Simulation summary

formula & space group & theory & VB1–VB2 splitting [eV] \\
\hline
rhombohedral BaSr$_2$As$_2$O$_8$ & R$\bar{3}$m & r²SCAN & 0.00 \\
trigonal Sn$_2$CaSe$_3$ & P$\bar{3}$m1 & r2SCAN+rVV10 & 1.79 \\
trigonal Cu$_3$FrO$_2$ & P$\bar{3}$m1 & r²SCAN & 0.00 \\
cubic Be$_4$FeSi & F$\bar{4}$3m & r²SCAN & 0.95 \\